Simulation summary

Compound, Space group, Method, Remark, "E_mix (ref. InSe and GaSe, both Fm-3m) [meV atom⁻¹]"
InGa3Se4, Pm-3m, HISS, doubtful, 11.21